DFT results

HfTi2Pt4Sb4 (Ama2)
functional: DD-RSH-CAM
calculated band gap: 1.12 eV

Ga3Al2P2Sb3 (I-4m2)
functional: CAM-B3LYP
remark: doubtful: differences from other cells or methods may come from unequal k-meshes, smearings or other settings
calculated band gap: 3.83 eV

Pd6BiTe2 (I4mm)
functional: DFT (r2SCAN)
calculated band gap: 0.00 eV

CsAlAsH (P3m1)
functional: hybrid DFT (HSE06)
calculated band gap: 2.69 eV